Calculated properties

At the MACE-MPA-0 (machine-learned potential) level, In3GaO (space group Pm-3m) (on the lattice of Y3GaO) shows a v_L (polycrystal) of 2.550 km s⁻¹, a polycrystalline transverse sound velocity of 1.127 km s⁻¹ and a θ_D from the mean sound velocity of 137.4 K. According to HISS, V7Ru (space group Im-3m) has a lowest zone-center optical phonon frequency (negative if imaginary) of 116.5 1/cm.